Computed values

α-cristobalite SiO2(101) slab with 4.9 single Si–OH groups per square nanometer of surface, reaction Ga-O-H* + ZrCl4 → Ga-O-ZrCl3* + HCl (next cycle's ligand exchange; following O-H* + GaMe3 → O-GaMe2* + CH4 and then O-GaMe2* + H2O → O-GaMe(OH)* + CH4 and then O-GaMe(OH)* + H2O → O-Ga(OH)2* + CH4; the grafted Ga is bonded to one O and one OH of the surface), calculated in a cell of 1.63 square nanometers; rev-vdW-DF2//r²SCAN+rVV10 (remark: not checked against measurements; the starting surface has a lower form); energy change on reactant adsorption (adsorbed minus separated): -1.50 eV; ΔE_rxn (separated reactants → separated products): -0.34 eV; net energy change from isolated reactants to isolated products at the most favorable site examined: -0.52 eV; energy change on going from infinitely separated reactants to surface-bound products, before any desorb: -0.61 eV; energy required to desorb the gaseous product: 0.28 eV